Calculated properties

Q: What does r2SCAN meta-GGA give for a (112̄0)-oriented surface of CuNi₃Ca₂Si₂ in P3m1, No. 156 (4.0 Å slab)?
A: The mean distance to the nearest neighbour is 2.364 Å, the distance between the film's outermost nuclei is 2.222 Å and the shortest distance between two atoms is 2.183 Å.

Q: What does HSE06 hybrid DFT give for a (010)-oriented surface of cation-ordered orthorhombic TiZnN₂ (16.2 Å slab)?
A: The mean distance to the nearest neighbour is 1.919 Å, the distance between the film's outermost nuclei is 14.71 Å and the shortest distance between two atoms is 1.762 Å.

Q: What does r2SCAN meta-GGA give for a (100)-oriented surface of ordered PtGe₀.₅Sn₀.₅ in Pmmn, No. 59 (4.0 Å slab)?
A: The mean distance to the nearest neighbour is 2.541 Å, the distance between the film's outermost nuclei is 3.085 Å and the shortest distance between two atoms is 2.498 Å.

Task: estimate the r2SCAN meta-GGA result for a (100)-oriented surface of Co₄Ir₅ in I4/mmm, No. 139 (7.8 Å slab) (remark: not the ground state).
Answer: mean distance to the nearest neighbour 2.473 Å, distance between the film's outermost nuclei 6.410 Å and shortest distance between two atoms 2.314 Å

Q: What does HSE06 hybrid DFT give for a (100)-oriented surface of AlNaI₄ in I4̄, No. 82 (17.8 Å slab)?
A: The mean distance to the nearest neighbour is 2.641 Å, the distance between the film's outermost nuclei is 17.34 Å and the shortest distance between two atoms is 2.521 Å.

Task: estimate the r2SCAN meta-GGA result for a (112̄0)-oriented surface of AlV₂N in P6₃/mmc, No. 194 (4.3 Å slab).
Answer: mean distance to the nearest neighbour 2.087 Å, distance between the film's outermost nuclei 2.962 Å and shortest distance between two atoms 1.854 Å

Q: What does r2SCAN meta-GGA give for the (11-20) surface of Zr2Ti2C3N in R-3m (7.9 Å film)?
A: The mean distance to the nearest neighbour is 2.136 Å, the distance between the film's outermost nuclei is 6.542 Å and the shortest distance between two atoms is 2.012 Å.

Q: What does DFT (PBEsol) give for the (001) surface of CaIn3Bi2 in C2/c (17.9 Å film)?
A: The mean distance to the nearest neighbour is 3.102 Å, the distance between the film's outermost nuclei is 16.08 Å and the shortest distance between two atoms is 2.953 Å.

Task: estimate the r2SCAN meta-GGA result for the (100) surface of GaAlN2 in Pca21 (13.6 Å film).
Answer: mean distance to the nearest neighbour 1.860 Å, distance between the film's outermost nuclei 11.74 Å and shortest distance between two atoms 1.761 Å

Q: What does r2SCAN meta-GGA give for a (112̄0)-oriented surface of CuAgCo₂ in R3̄m, No. 166 (7.7 Å slab)?
A: The mean distance to the nearest neighbour is 2.443 Å, the distance between the film's outermost nuclei is 7.284 Å and the shortest distance between two atoms is 2.330 Å.

Q: What does r2SCAN meta-GGA give for the (11-20) surface of Ta2CN in P-6m2 (4.5 Å film)?
A: The mean distance to the nearest neighbour is 2.095 Å, the distance between the film's outermost nuclei is 2.795 Å and the shortest distance between two atoms is 2.046 Å.

Q: What does r2SCAN meta-GGA give for a (110)-oriented surface of Al₃NiMn₂ in P4/mmm, No. 123 (3.9 Å slab)?
A: The mean distance to the nearest neighbour is 2.534 Å, the distance between the film's outermost nuclei is 2.187 Å and the shortest distance between two atoms is 2.381 Å.

Task: estimate the DFT (PBEsol) result for a slab model of the (101̄1) surface of SnV (approx. thickness 8 Å, Pb instead of the outermost Sn).
Answer: mean distance to the nearest neighbour 2.576 Å, height between the outermost atoms 7.215 Å and distance from a replaced site to the nearest atom of the rest of the film 2.761 Å

Task: estimate the r2SCAN meta-GGA result for a (100)-oriented surface of Zr₂Ge in I4/mmm, No. 139 (3.9 Å slab).
Answer: mean distance to the nearest neighbour 2.722 Å, distance between the film's outermost nuclei 2.544 Å and shortest distance between two atoms 2.675 Å

Task: estimate the HSE06 hybrid DFT result for a (110)-oriented surface of Ti₂Bi₂O₇ in C2/m, No. 12 (5.6 Å slab).
Answer: mean distance to the nearest neighbour 1.861 Å, distance between the film's outermost nuclei 4.701 Å and shortest distance between two atoms 1.714 Å

Q: What does r2SCAN+rVV10 give for a 2D sheet of ZnSnSSe in P3m1, No. 156 (1L)?
A: The mean distance to the nearest neighbour is 2.477 Å, the height between the outermost atoms is 4.855 Å and the lattice constant a is 3.860 Å.

Q: What does DFT (PBEsol) give for a (0001) film of Ir3Rh (about 11 Å thick, with Zn for the outermost Ir)?
A: The mean distance to the nearest neighbour is 2.679 Å, the height between the outermost atoms is 8.817 Å and the distance from a replaced site to the nearest atom of the rest of the film is 2.688 Å.

Task: estimate the r2SCAN meta-GGA result for the (010) surface of CsC in Pnma (9.8 Å film).
Answer: mean distance to the nearest neighbour 2.229 Å, distance between the film's outermost nuclei 8.996 Å and shortest distance between two atoms 1.260 Å

Q: What does r2SCAN meta-GGA give for a (100)-oriented surface of Co₂YSi₂ in I4/mmm, No. 139 (3.8 Å slab)?
A: The mean distance to the nearest neighbour is 2.337 Å, the distance between the film's outermost nuclei is 2.420 Å and the shortest distance between two atoms is 2.253 Å.

Task: estimate the r2SCAN meta-GGA result for a (100)-oriented surface of Al₂CoTeO₈ in Cmmm, No. 65 (9.2 Å slab).
Answer: mean distance to the nearest neighbour 1.871 Å, distance between the film's outermost nuclei 8.666 Å and shortest distance between two atoms 1.797 Å

Task: estimate the r2SCAN meta-GGA result for a (001)-oriented surface of Al₁₂Ni in Im3̄, No. 204 (7.5 Å slab).
Answer: mean distance to the nearest neighbour 2.611 Å, distance between the film's outermost nuclei 6.457 Å and shortest distance between two atoms 2.505 Å

Q: What does r2SCAN meta-GGA give for a (100)-oriented surface of ordered CdS₀.₆Se₀.₄ in Immm, No. 71 (7.7 Å slab)?
A: The mean distance to the nearest neighbour is 2.571 Å, the distance between the film's outermost nuclei is 6.307 Å and the shortest distance between two atoms is 2.536 Å.

Task: estimate the r2SCAN meta-GGA result for a (112̄0)-oriented surface of Y₃Ca in P6̄m2, No. 187 (7.2 Å slab).
Answer: mean distance to the nearest neighbour 3.473 Å, distance between the film's outermost nuclei 5.935 Å and shortest distance between two atoms 3.361 Å

Q: What does DFT (PBEsol) give for a slab model of the (100) surface of TiSiSb (film thickness ~9 Å, plane indexed on the ordered lattice, Zr replacing the outermost Ti atoms)?
A: The mean distance to the nearest neighbour is 2.657 Å, the height between the outermost atoms is 7.424 Å and the distance from a replaced site to the nearest atom of the rest of the film is 2.682 Å.

Task: estimate the HSE06 hybrid DFT result for a (112̄0)-oriented surface of TlGeSbBr₆ in P312, No. 149 (3.6 Å slab).
Answer: mean distance to the nearest neighbour 2.576 Å, distance between the film's outermost nuclei 3.194 Å and shortest distance between two atoms 2.362 Å

Task: estimate the r2SCAN meta-GGA result for Pd₂Yb in Fd3̄m, No. 227 (remark: doubtful: two programs disagree under PBEsol).
Answer: mean distance to the nearest neighbour 2.830 Å, lattice constant a 7.569 Å and mean distance from Pd to its 6 nearest neighbours 2.676 Å

Q: What does DFT (PBEsol) give for a (110) film of SrCaSn (about 11 Å thick, with Pb for the outermost Ca)?
A: The mean distance to the nearest neighbour is 3.283 Å, the height between the outermost atoms is 8.272 Å and the distance from a replaced site to the nearest atom of the rest of the film is 3.268 Å.

Task: estimate the r2SCAN meta-GGA result for a (110)-oriented surface of InCuRhNb in F4̄3m, No. 216 (6.7 Å slab).
Answer: mean distance to the nearest neighbour 2.633 Å, distance between the film's outermost nuclei 4.931 Å and shortest distance between two atoms 2.568 Å

Task: estimate the r2SCAN meta-GGA result for a (112̄0)-oriented surface of Ir₃Si₂ in P3̄m1, No. 164 (4.0 Å slab).
Answer: mean distance to the nearest neighbour 2.389 Å, distance between the film's outermost nuclei 2.011 Å and shortest distance between two atoms 2.374 Å

Task: estimate the HSE06 hybrid DFT result for a (010)-oriented surface of ordered Sc₀.₆Ga₀.₄N in Immm, No. 71 (8.9 Å slab).
Answer: mean distance to the nearest neighbour 2.138 Å, distance between the film's outermost nuclei 6.728 Å and shortest distance between two atoms 2.100 Å

Task: estimate the DFT (PBEsol) result for a (100)-oriented surface of Al₄Ag₂Ni in I4mm, No. 107 (5.7 Å slab).
Answer: mean distance to the nearest neighbour 2.557 Å and shortest distance between two atoms 2.389 Å

Task: estimate the DFT (PBEsol) result for the (001) surface of Sc2TiMnSi2 in P-4m2 (21.1 Å film).
Answer: mean distance to the nearest neighbour 2.598 Å, distance between the film's outermost nuclei 18.74 Å and shortest distance between two atoms 2.529 Å